Simulation summary

Crystal & Space group & Method & Result \\
\hline
Cr2W3V3 & Immm, #71 & r2SCAN & Vzz(Cr) -0.93 ×10²¹ V/m²; Cr-site field-gradient asymmetry parameter 0.00; magnitude of the Cr quadrupole coupling constant 3.38 MHz; highest NQR transition frequency for Cr 1.69 MHz \\
BiGa4In & F-43m, #216 & r2SCAN & Vzz(In) 0.00 ×10²¹ V/m²; Vzz(Ga) -2.43 ×10²¹ V/m²; Ga-site field-gradient asymmetry parameter 0.00; magnitude of the Ga quadrupole coupling constant 10.0 MHz; highest NQR transition frequency for Ga 5.02 MHz; Vzz(Bi) 0.00 ×10²¹ V/m² \\
NpAu2Rb2Te4 & C2/m, #12 & r2SCAN+rVV10 & Vzz(Rb) 1.28 ×10²¹ V/m²; Rb-site field-gradient asymmetry parameter 0.88; magnitude of the Rb quadrupole coupling constant 4.12 MHz; highest NQR transition frequency for Rb 2.31 MHz \\
TlVS2O8 & R-3, #148 & r2SCAN+U & Vzz(Tl) 7.71 ×10²¹ V/m²; Tl-site field-gradient asymmetry parameter 0.00; Vzz(V) 7.51 ×10²¹ V/m²; V-site field-gradient asymmetry parameter 0.00; magnitude of the V quadrupole coupling constant 9.45 MHz; highest NQR transition frequency for V 2.02 MHz \\
AgTl2GeBr5 & Cmc21, #36 & r2SCAN+rVV10 & Vzz(Ag) 6.20 ×10²¹ V/m²; Ag-site field-gradient asymmetry parameter 0.43; Vzz(Ge) -6.46 ×10²¹ V/m²; Ge-site field-gradient asymmetry parameter 0.17; magnitude of the Ge quadrupole coupling constant 30.6 MHz; highest NQR transition frequency for Ge 5.09 MHz \\
Bi4GaBa2 & I4/mmm, #139 & r2SCAN+rVV10 & Vzz(Ba) 4.03 ×10²¹ V/m²; Ba-site field-gradient asymmetry parameter 0.51; magnitude of the Ba quadrupole coupling constant 23.0 MHz; highest NQR transition frequency for Ba 12.0 MHz; Vzz(Ga) 3.65 ×10²¹ V/m²; Ga-site field-gradient asymmetry parameter 0.00 \\
Ti4MgSe8 & C2/m, #12 & r2SCAN & Vzz(Mg) -0.61 ×10²¹ V/m²; Mg-site field-gradient asymmetry parameter 0.13; magnitude of the Mg quadrupole coupling constant 2.94 MHz; highest NQR transition frequency for Mg 0.881 MHz \\
In2KRbI4 & P2/m, #10 & r2SCAN+rVV10 & Vzz(Rb) -0.45 ×10²¹ V/m²; Rb-site field-gradient asymmetry parameter 0.84; magnitude of the Rb quadrupole coupling constant 1.46 MHz; highest NQR transition frequency for Rb 0.809 MHz; Vzz(K) -0.23 ×10²¹ V/m²; K-site field-gradient asymmetry parameter 0.58 \\
Ba2Ag3Zn4Al & P-4m2 & r2SCAN & Vzz(Ba) -1.02 ×10²¹ V/m²; Ba-site field-gradient asymmetry parameter 0.26; magnitude of the Ba quadrupole coupling constant 5.83 MHz; highest NQR transition frequency for Ba 2.95 MHz; Vzz(Al) -1.09 ×10²¹ V/m²; Al-site field-gradient asymmetry parameter 0.00 \\
PuMgAcO6 & P312, #149 & r2SCAN+U & Vzz(O) 5.04 ×10²¹ V/m²; O-site field-gradient asymmetry parameter 0.03; magnitude of the O quadrupole coupling constant 3.12 MHz; highest NQR transition frequency for O 0.936 MHz \\
VNb3Te6 & P6322, #182 & r2SCAN+rVV10 & Vzz(V) 1.25 ×10²¹ V/m²; V-site field-gradient asymmetry parameter 0.00; magnitude of the V quadrupole coupling constant 1.57 MHz; highest NQR transition frequency for V 0.336 MHz; Vzz(Te) 5.28 ×10²¹ V/m²; Te-site field-gradient asymmetry parameter 0.72 \\
In4ScSrO8 & R3m, #160 & r2SCAN & Vzz(Sr) 2.01 ×10²¹ V/m²; Sr-site field-gradient asymmetry parameter 0.00; magnitude of the Sr quadrupole coupling constant 14.8 MHz; highest NQR transition frequency for Sr 2.47 MHz; Vzz(Sc) -2.75 ×10²¹ V/m²; Sc-site field-gradient asymmetry parameter 0.00 \\
SnGa2Sr5 & I4/mcm, #140 & r2SCAN & Vzz(Ga) -6.17 ×10²¹ V/m²; Ga-site field-gradient asymmetry parameter 0.06; magnitude of the Ga quadrupole coupling constant 25.5 MHz; highest NQR transition frequency for Ga 12.8 MHz; Vzz(Sn) 0.33 ×10²¹ V/m²; Sn-site field-gradient asymmetry parameter 0.00 \\
PdZr2Ge2 & C2/m, #12 & r2SCAN & Vzz(Pd) -2.75 ×10²¹ V/m²; Pd-site field-gradient asymmetry parameter 0.75; magnitude of the Pd quadrupole coupling constant 43.8 MHz; highest NQR transition frequency for Pd 12.1 MHz \\
Rh7Bi4S4 & C2/m & r2SCAN & Vzz(S) 2.09 ×10²¹ V/m²; S-site field-gradient asymmetry parameter 0.67; magnitude of the S quadrupole coupling constant 3.51 MHz; highest NQR transition frequency for S 1.88 MHz \\
AlZn2Ag5 & Pbam, #55 & r2SCAN & Vzz(Zn) 0.48 ×10²¹ V/m²; Zn-site field-gradient asymmetry parameter 0.48; magnitude of the Zn quadrupole coupling constant 1.40 MHz; highest NQR transition frequency for Zn 0.404 MHz; Vzz(Al) -0.48 ×10²¹ V/m²; Al-site field-gradient asymmetry parameter 0.37 \\
VCeO4Cl & C2/m, #12 & r2SCAN & Vzz(Ce) 4.54 ×10²¹ V/m²; Ce-site field-gradient asymmetry parameter 0.76; Vzz(V) 4.74 ×10²¹ V/m²; V-site field-gradient asymmetry parameter 0.15; magnitude of the V quadrupole coupling constant 5.96 MHz; highest NQR transition frequency for V 1.27 MHz \\
Sn3Sr2 & Immm, #71 & r2SCAN & Vzz(Sr) -1.62 ×10²¹ V/m²; Sr-site field-gradient asymmetry parameter 0.89; magnitude of the Sr quadrupole coupling constant 12.0 MHz; highest NQR transition frequency for Sr 1.86 MHz \\
SrBa3Si2O8 & P-3m1, #164 & r2SCAN & Vzz(Sr) -6.46 ×10²¹ V/m²; Sr-site field-gradient asymmetry parameter 0.00; magnitude of the Sr quadrupole coupling constant 47.6 MHz; highest NQR transition frequency for Sr 7.94 MHz; Vzz(Si) -1.88 ×10²¹ V/m²; Si-site field-gradient asymmetry parameter 0.00 \\
Sr2MnB2O6 & C2/m, #12 & r2SCAN+U & Vzz(Sr) 4.40 ×10²¹ V/m²; Sr-site field-gradient asymmetry parameter 0.01; magnitude of the Sr quadrupole coupling constant 32.4 MHz; highest NQR transition frequency for Sr 5.41 MHz; Vzz(Mn) 3.11 ×10²¹ V/m²; Mn-site field-gradient asymmetry parameter 0.99 \\
Ga3Sc10Te3 & P-62m, #189 & r2SCAN & Vzz(Ga) 5.79 ×10²¹ V/m²; Ga-site field-gradient asymmetry parameter 0.39; magnitude of the Ga quadrupole coupling constant 23.9 MHz; highest NQR transition frequency for Ga 12.3 MHz; Vzz(Te) 5.44 ×10²¹ V/m²; Te-site field-gradient asymmetry parameter 0.49 \\
Th11Ru12C18 & I-43m & r2SCAN & Vzz(Ru) -4.84 ×10²¹ V/m²; Ru-site field-gradient asymmetry parameter 0.39; magnitude of the Ru quadrupole coupling constant 53.8 MHz; highest NQR transition frequency for Ru 15.7 MHz \\
Zr2NiSe4 & Cm, #8 & r2SCAN & Vzz(Ni) 0.54 ×10²¹ V/m²; Ni-site field-gradient asymmetry parameter 0.01; magnitude of the Ni quadrupole coupling constant 2.12 MHz; highest NQR transition frequency for Ni 1.06 MHz \\
FeTi2Ge2 & C2/m, #12 & r2SCAN & Vzz(Fe) 2.76 ×10²¹ V/m²; Fe-site field-gradient asymmetry parameter 0.47 \\
TlNaI2 & R-3m, #166 & r2SCAN+rVV10 & Vzz(I) 2.71 ×10²¹ V/m²; I-site field-gradient asymmetry parameter 0.00; magnitude of the I quadrupole coupling constant 45.1 MHz; highest NQR transition frequency for I 13.5 MHz \\
GaNiZnO4 & C2/c, #15 & r2SCAN+U & Vzz(Zn) -0.53 ×10²¹ V/m²; Zn-site field-gradient asymmetry parameter 0.13; magnitude of the Zn quadrupole coupling constant 1.57 MHz; highest NQR transition frequency for Zn 0.468 MHz; Vzz(Ni) -5.36 ×10²¹ V/m²; Ni-site field-gradient asymmetry parameter 0.08 \\
Fe2Ca2Si2C & C2/m, #12 & r2SCAN & Vzz(Si) 4.35 ×10²¹ V/m²; Si-site field-gradient asymmetry parameter 0.58; Vzz(C) -3.38 ×10²¹ V/m²; C-site field-gradient asymmetry parameter 0.32 \\
Ba4As2O & Cmce, #64 & r2SCAN+rVV10 & Vzz(As) -5.71 ×10²¹ V/m²; As-site field-gradient asymmetry parameter 0.05; magnitude of the As quadrupole coupling constant 43.0 MHz; highest NQR transition frequency for As 21.5 MHz; Vzz(O) 4.74 ×10²¹ V/m²; O-site field-gradient asymmetry parameter 0.02 \\
NASICON-type MgTi4P6O24 & - & r2SCAN & Vzz(Mg) -1.19 ×10²¹ V/m²; Mg-site field-gradient asymmetry parameter 0.00; magnitude of the Mg quadrupole coupling constant 5.71 MHz; highest NQR transition frequency for Mg 1.71 MHz; Vzz(P) -1.70 ×10²¹ V/m²; P-site field-gradient asymmetry parameter 0.91 \\
LuGe2 & Cmcm, #63 & r2SCAN & Vzz(Lu) -4.07 ×10²¹ V/m²; Lu-site field-gradient asymmetry parameter 0.59; magnitude of the Lu quadrupole coupling constant 343 MHz; highest NQR transition frequency for Lu 70.9 MHz \\
AgNi4Hf & F-43m, #216 & r2SCAN & Vzz(Hf) 0.00 ×10²¹ V/m²; Vzz(Ni) -1.65 ×10²¹ V/m²; Ni-site field-gradient asymmetry parameter 0.00; magnitude of the Ni quadrupole coupling constant 6.47 MHz; highest NQR transition frequency for Ni 3.24 MHz; Vzz(Ag) 0.00 ×10²¹ V/m² \\
PuCs2Br2Cl4 & I4/mmm, #139 & r2SCAN+U & Vzz(Cs) 0.95 ×10²¹ V/m²; Cs-site field-gradient asymmetry parameter 0.31; magnitude of the Cs quadrupole coupling constant 0.079 MHz; highest NQR transition frequency for Cs 0.017 MHz; Vzz(Br) 9.56 ×10²¹ V/m²; Br-site field-gradient asymmetry parameter 0.15 \\